Simulation summary

| Crystal | Space group | Case | Theory | Result |
|---|---|---|---|---|
| AgRhSnS4 | Imma | 119Sn Mössbauer spectrum | r²SCAN | isomer shift against CaSnO3 or SnO2 (Sn) 1.47 mm/s; quadrupole splitting (Sn) 0.62 mm/s; field gradient Vzz (Sn) -7.32 ×10²¹ V/m²; field gradient's asymmetry (Sn) 0.37 |
| SnCl₄·5H₂O | C2/c, monoclinic | - | HSE06 | calculated band gap 4.91 eV |
| Rb₄KF₆ | R3̄c, rhombohedral | - | r²SCAN | states at the Fermi level per eV per atom of its element (F 2p) 1.92 |
| Ni₅Pt₂Cu₂ | C2/m, monoclinic | - | r²SCAN | states at Fermi level with spin-orbit coupling 0.98 per eV per atom; cohesive energy with spin-orbit coupling 4.59 eV/atom |